HfZr2S4Se2 in Cm by PBE+D3(BJ) → average distance from Hf to its 6 nearest neighbors 2.565 Å, average distance from Zr to its 6 nearest neighbors 2.609 Å
BaSrHfTiO6 in Pmmm by DFT-r2SCAN → average distance from Hf to its 6 nearest neighbors 2.063 Å
HfSnSi2O8 in P-1, #2 by DFT-PBE → average distance from Hf to its 6 nearest neighbors 2.074 Å
Ti2HfN3 in P2/m, #10 by DFT-PBEsol → average distance from Hf to its 6 nearest neighbors 2.179 Å
Hf4Se3S5 in Cm, #8 by PBE+D3(BJ) → average distance from Hf to its 6 nearest neighbors 2.590 Å
ZrHfSr2O6 in C2/m, #12 by DFT-PBE → average distance from Hf to its 6 nearest neighbors 2.100 Å, average distance from Zr to its 6 nearest neighbors 2.103 Å
Hf4S5Se2Te in Cm by DFT-PBE → average distance from Hf to its 6 nearest neighbors 2.637 Å
TiHf2Pb3O9 in Cm, #8 by DFT-PBE → average distance from Hf to its 6 nearest neighbors 2.098 Å
Nb2Hf4C3N3 in Pm, #6 by DFT-PBEsol → average distance from Hf to its 6 nearest neighbors 2.254 Å
ZrHfTi2O8 in C222 by DFT-PBE → average distance from Hf to its 6 nearest neighbors 2.073 Å